Pd2AuSnSb [P3m1], neutral Au-on-Sb antisite, 30-atom cell, from the pure elements | r2SCAN meta-GGA | energy of formation: 0.13 eV
Pd2AuZn3 [P4/mmm], neutral Au on the Pd site (Au_Pd), 24-atom supercell, referenced to the pure elements | r2SCAN-L (remark: doubtful: it includes the strain energy of another functional's geometry) | energy of formation: 0.83 eV
Zr2TiS6, neutral Zr vacancy (V_Zr) in a sheet, 27-atom supercell, referenced to the pure elements | DFT-LDA (remark: doubtful: it includes the strain energy of another functional's geometry) | energy of formation: 6.40 eV
Ta2W5Mo [Pbam], neutral W vacancy (site 1 of 3), 32-atom cell, from the pure elements | MACE-MPA-0 (machine-learned potential) | energy of formation: 3.36 eV
InAl3As3Sb [R3m], neutral In interstitial, 32-atom cell, from the pure elements | DFT-LDA (remark: doubtful: it includes the strain energy of another functional's geometry) | energy of formation: 2.28 eV
CsTiO6I [P312], neutral interstitial Ar atom (Ar_i), 27-atom supercell, referenced to the pure elements | r2SCAN+D3(BJ)-ATM | energy of formation: 0.69 eV
ordered Si0.5Ge0.1Sn0.4 [I-4m2], neutral Sn vacancy (V_Sn) (site 2 of 2), 30-atom supercell, referenced to the pure elements | DFT-LDA (remark: doubtful: it includes the strain energy of another functional's geometry) | energy of formation: 2.21 eV
Ir3Al4 [R-3m], neutral Al on the Ir site (Al_Ir) (11-fold site), aluminum-rich, 28 atoms/cell | PET-OMat-S (machine-learned potential) | energy of formation: -0.82 eV
InGa3PAs3 [Pmm2], neutral P vacancy, 32-atom cell, from the pure elements | r2SCAN+D4 | energy of formation: 3.04 eV
In6Ga2N5As3 [P3m1], neutral In vacancy (V_In) (site 3 of 6), 48-atom supercell, referenced to the pure elements | r2SCAN+D3(BJ) (remark: doubtful: it includes the strain energy of another functional's geometry) | energy of formation: 5.32 eV
Hf2WTiO8 [C2], neutral Hf vacancy (V_Hf), 36-atom supercell, referenced to the pure elements | r2SCAN+D3(BJ) (remark: doubtful: it includes the strain energy of another functional's geometry) | energy of formation: 3.97 eV
La8GeSe4S3 [R-3m], neutral interstitial Ge (Ge_i), 32-atom supercell, referenced to the pure elements | HSE06 hybrid DFT (remark: doubtful: it includes the strain energy of another functional's geometry) | energy of formation: 2.18 eV
zinc-blende TiC [F-43m], neutral Cu interstitial, 54-atom cell, Ti-rich | DFT (PBEsol) (remark: doubtful) | energy of formation: -0.80 eV
ScPtAu [I4mm], neutral Au on the Sc site (Au_Sc), 27-atom supercell, referenced to the pure elements | r2SCAN meta-GGA | energy of formation: 2.98 eV
Sr2Cu4SnGe3 [P-4m2], neutral Sn vacancy (V_Sn), 40-atom supercell, referenced to the pure elements | optPBE-vdW (remark: doubtful: it includes the strain energy of another functional's geometry) | energy of formation: 0.77 eV
ordered Ta0.375Nb0.625P [Amm2], neutral Ta on the Nb site (Ta_Nb) (site 2 of 4), 32-atom supercell, referenced to the pure elements | PET-OMat-S (machine-learned potential) | energy of formation: 0.12 eV
Zr5GaSn2 [C2/c], neutral Zr vacancy (V_Zr) (15-fold site), 32-atom supercell, referenced to the pure elements | HSE06 hybrid DFT (remark: doubtful: it includes the strain energy of another functional's geometry) | energy of formation: 2.90 eV
Sc2Pd3Sn2 [R3m], neutral Sc vacancy (11-fold site), 28-atom cell, from the pure elements | HSE06 hybrid DFT (remark: doubtful: it includes the strain energy of another functional's geometry) | energy of formation: 3.37 eV
Ti6V7 [R-3m], neutral Ti vacancy (Vac_Ti) (14-fold site), vanadium-rich, 52 atoms/cell | DFT-LDA (remark: doubtful: it includes the strain energy of another functional's geometry) | energy of formation: 2.83 eV
Y2CoZn [P4/mmm], neutral Co on the Zn site (Co_Zn), 32-atom supercell, referenced to the pure elements | r2SCAN meta-GGA | energy of formation: 0.75 eV
Nb14VPt [P4/mmm], neutral Pt on the Nb site (Pt_Nb) (site 2 of 5), 32-atom supercell, referenced to the pure elements | HSE06 hybrid DFT (remark: doubtful: it includes the strain energy of another functional's geometry) | energy of formation: -1.88 eV
MoCoP [Pnma], neutral P vacancy (V_P), 24-atom supercell, referenced to the pure elements | DFT (PBEsol) | energy of formation: 3.72 eV
Mg14MnGa [P-6m2], neutral Ga on the Mg site (Ga_Mg) (next to 1 Ga, 10 Mg and 1 Mn), 48-atom supercell, referenced to the pure elements | rMS-RPBEl (remark: doubtful: it includes the strain energy of another functional's geometry) | energy of formation: -0.31 eV
Hf12ZrAl3 [P4/mmm], neutral Hf vacancy (V_Hf) (site 1 of 5), 32-atom supercell, referenced to the pure elements | r2SCAN meta-GGA | energy of formation: 2.49 eV